According to HSE06-D3(BJ)//r²SCAN+rVV10 with a ωB97M-V cluster correction, the etch step (*Ge)SiI3 + H(g) → *Ge• + SiHI3(g) (H• breaking the last Si-Ge back bond, from the Si side) on Ge(111), with one H on each top Ge atom (1.25 nm² cell) (remark: r2SCAN+rVV10 missed its lab check on barriers; a lower path may exist; any barrier to the etchant's arrival is left out; for an etchant aimed at that atom, though a free one may go elsewhere; its electronic state is in doubt; semilocal DFT tends to lower or remove radicals' barriers) has a transition-state energy (relative to the separated reactants) of -0.57 eV and a reverse barrier (from the adsorbed products) of 0.71 eV.

At the r²SCAN+rVV10 level, the reaction Si-O + H2S → Si-SH + H-O of one molecule with one Si-O bond in non-crystalline silicon oxycarbide containing 9 atom % C but no H (simulation cell Si42C10O64) (mean of representative bonds, n = 3) (remark: barely checked against measurements; the glass is a bond-switching model; probably about 0.2 eV too low, to judge by coupled cluster on molecules; at some sites a higher saddle may lie on the way) shows a transition-state energy (relative to the free gas and the empty glass) of 2.41 eV and an activation barrier (from the molecule's lowest state beside the bond) of 2.88 eV.

According to r²SCAN on r²SCAN+rVV10 geometries, the reaction Si-O + H2S → Si-SH + H-O of one molecule with one Si-O bond in organosilicate glass (SiCOH) with one methyl group to each Si (modelled as Si22C22O33H66) (mean over 3 typical bonds) (remark: barely checked against measurements; the glass is a bond-switching model; probably about 0.2 eV too low, to judge by coupled cluster on molecules; at some sites a higher saddle may lie on the way) has a transition-state energy (relative to the free gas and the empty glass) of 2.05 eV and an activation barrier (from the molecule's lowest state beside the bond) of 2.06 eV.

At the rev-vdW-DF2 on r²SCAN+rVV10 geometries level, the reaction Nb-O + NH3 → Nb-NH2 + H-O of one molecule with one Nb-O bond in amorphous Nb2O5 (at one 2.05 Å bond picked as typical, with the attacked Nb bonded to 7 O, and the leaving O to 2 Nb at an angle of 110° to the bond) (remark: barely checked against measurements; a learned potential made the glass; other bonds change too; probably about 0.2 eV too low, to judge by coupled cluster on molecules; the search is unsure in glasses with a metal; the attacked bond doesn't fully break) shows a transition-state energy (relative to the free gas and the empty glass) of 1.45 eV.

At the HSE06-D3(BJ)//r²SCAN+rVV10 with a ωB97M-V cluster correction level, the etch step (*O)ZrF3 + H2O(g) → *OH + ZrF3(OH)(g) (H2O breaking the last Zr-O back bond; once the site has reacted with 2 HF; Zr in place of the reacting Si atom; the site also has a dative bond to *OH) on low-cristobalite SiO2(101) carrying 4.9 single silanol (≡Si–OH) sites per nm² (1.63 nm² surface cell) (remark: r2SCAN+rVV10 missed its lab check on barriers; in some methods the barrier is that of a needless saddle; the saddle may be that of another motion) shows a transition-state energy (relative to the separated reactants) of 0.71 eV, a reverse barrier (from the adsorbed state) of 1.59 eV and an overall barrier (largest rise from any state to a later one, desorption included) of 2.44 eV.

According to ωB97M-V//r²SCAN+rVV10, the ligand transfer F* + Zn(CH3)2 → CH3* + ZnF(CH3), which hands CH3 to a top In atom (originally bonded to 3 O and 3 F) on fluorinated bixbyite In2O3(111), with 3.4 F per nm² (1.78 nm² cell) (remark: r2SCAN+rVV10 missed its lab check on barriers; a higher saddle may lie on the way; the barrier may be largely the molecule's release from another site) has a transition-state energy (relative to the separated reactants) of 0.23 eV and a reverse barrier (from the adsorbed products) of 0.87 eV.

According to r²SCAN on r²SCAN+rVV10 geometries, the reaction Ge-Ge + HF → Ge-F + H-Ge of one molecule with one Ge-Ge bond in GeSe glass (one typical site, d(Ge–Ge) = 2.53 Å, attacked Ge bound to 2 Se + 2 Ge, leaving Ge to 2 Se + 2 Ge, ∠(attacked–leaving–neighbor) = 95°, 108°, 139°) (remark: barely checked against measurements; a learned potential made the glass; probably about 0.2 eV too low, to judge by coupled cluster on molecules) has a transition-state energy (relative to the free gas and the empty glass) of 1.75 eV and an activation barrier (from the molecule's lowest state beside the bond) of 1.87 eV.

According to rev-vdW-DF2 on r²SCAN+rVV10 geometries, the reaction Si-N + H2S → Si-SH + H-N of one molecule with one Si-N bond in amorphous Si2N2O (at one 1.87 Å bond picked for a low transition state and for a low product, with the attacked Si bonded to 1 O and 3 N, and the leaving N to 3 Si at angles of 89° and 153° to the bond) (remark: barely checked against measurements; a learned potential made the glass; probably about 0.2 eV too low, to judge by coupled cluster on molecules; a higher saddle may lie on the way) has a transition-state energy (relative to the free gas and the empty glass) of 1.47 eV and an activation barrier (from the molecule's lowest state beside the bond) of 1.01 eV.

According to rev-vdW-DF2 on r²SCAN+rVV10 geometries, the reaction Se-Se + CH3OH → Se-OCH3 + H-Se of one molecule with one Se-Se bond in GeSe2 glass (mean of representative bonds, n = 3) (remark: barely checked against measurements; a learned potential made the glass; probably about 0.2 eV too low, to judge by coupled cluster on molecules; at some sites it includes a lasting rearrangement of the glass) has a transition-state energy (relative to the free gas and the empty glass) of 1.74 eV.

At the rev-vdW-DF2//r²SCAN+rVV10 level, the etch step (*N)3SiF + HF(g) + HF(g) → (*N)2SiF2 + *NH + HF(g) (HF breaking the Si-N back bond, with a second HF as the proton's relay) on NH2/NH-terminated a-Si3N4 (4.3 NH2 nm⁻², 4.3 NH nm⁻²) (cleavage of the 1.78 Å bond of the Si initially coordinated by F at 1.60 Å and N at 1.73, 1.76 and 1.78 Å, cell area 1.16 nm²) (remark: r2SCAN+rVV10 missed its lab check on barriers; a higher saddle may lie on the way; its edge-sharing tetrahedra may be unusually reactive; one patch of a glass that a learned potential made; one site of one small amorphous model; the surface is metastable, as it has a lower form) shows a transition-state energy (relative to the separated reactants) of -0.75 eV and a reverse barrier (from the adsorbed products) of 1.50 eV.

At the PBE0-D3(BJ) on r²SCAN+rVV10 geometries level, the reaction Mg-O + H2 → Mg-H + H-O of one molecule with one Mg-O bond in MgSiO3 glass (one representative scissile bond (1.99 Å), attacked Mg centre bound to 5 O, leaving-group O bound to 1 Si and 2 Mg at 121° and 145° to the scissile bond) (remark: barely checked against measurements; a learned potential made the glass; other bonds change too; probably about 0.2 eV too low, to judge by coupled cluster on molecules; the search is unsure in glasses with a metal; the attacked bond doesn't fully break; a higher saddle may lie on the way) shows a transition-state energy (relative to the free gas and the empty glass) of 1.85 eV and an activation barrier (from the molecule's lowest state beside the bond) of 1.69 eV.

According to rev-vdW-DF2 on r²SCAN+rVV10 geometries, the reaction Ca-O + NH3 → Ca-NH2 + H-O of one molecule with one Ca-O bond in CaMgSi2O6 glass (one representative site: d(Ca–O) = 2.41 Å, attacked Ca neighbors 7 O, leaving O neighbors 1 Si + 3 Ca, ∠Ca–O–X = 98°, 101°, 161° from this bond) (remark: barely checked against measurements; a learned potential made the glass; other bonds change too; probably about 0.2 eV too low, to judge by coupled cluster on molecules; the search is unsure in glasses with a metal; the attacked bond doesn't fully break; includes a lasting rearrangement of the glass) has a transition-state energy (relative to the free gas and the empty glass) of 1.49 eV.

According to r²SCAN+rVV10, the reaction Si-CH3 + H2S → Si-SH + CH4 of one molecule with one Si-CH3 bond in porous organosilicate glass (SiCOH) with two methyl groups to three Si (modelled as Si27C18O45H54) (at one 1.84 Å bond picked for a low product, with the attacked Si bonded to 3 O and 1 C, and the leaving C to 3 H and 1 Si at angles of 109°, 111° and 113° to the bond) (remark: barely checked against measurements; the glass is a bond-switching model; probably about 0.2 eV too low, to judge by coupled cluster on molecules) has a transition-state energy (relative to the free gas and the empty glass) of 2.52 eV and an activation barrier (from the molecule's lowest state beside the bond) of 2.88 eV.

At the rev-vdW-DF2 on r²SCAN+rVV10 geometries level, the reaction P=O + H2 → P(H)-OH of one molecule with one P=O bond in borophosphosilicate glass with three B and two P to 14 Si (modelled as Si28B6P4O75) (at one 1.46 Å bond picked as typical, with the attacked P bonded to 4 O, and the double bond's O to 1 P) (remark: barely checked against measurements; the glass is a bond-switching model; probably about 0.2 eV too low, to judge by coupled cluster on molecules) shows a transition-state energy (relative to the free gas and the empty glass) of 2.11 eV and an activation barrier (from the molecule's lowest state beside the bond) of 2.18 eV.

At the rev-vdW-DF2 on r²SCAN+rVV10 geometries level, the reaction Sn-O + H2 → Sn-H + H-O of one molecule with one Sn-O bond in amorphous SnO2 (at one 2.03 Å bond picked as typical, with the attacked Sn bonded to 6 O, and the leaving O to 3 Sn at angles of 107° and 127° to the bond) (remark: barely checked against measurements; a learned potential made the glass; probably about 0.2 eV too low, to judge by coupled cluster on molecules; the search is unsure in glasses with a metal; reducing the cations instead may be far more favourable; the attacked bond doesn't fully break) shows a transition-state energy (relative to the free gas and the empty glass) of 2.08 eV and an activation barrier (from the molecule's lowest state beside the bond) of 1.57 eV.

At the r²SCAN on r²SCAN+rVV10 geometries level, the reaction Si-Si + HCl → Si-Cl + H-Si of one molecule with one Si-Si bond in hydrogenated amorphous silicon, with 10% H (modelled as H12Si108) (mean over 2 typical bonds) (remark: barely checked against measurements; a learned potential made the glass; some cells of the glass have a lower form; probably about 0.2 eV too low, to judge by coupled cluster on molecules; many such bonds gave no path; the molecule may have easier ways to react; at some sites the attacked bond doesn't fully break) shows a transition-state energy (relative to the free gas and the empty glass) of 1.10 eV.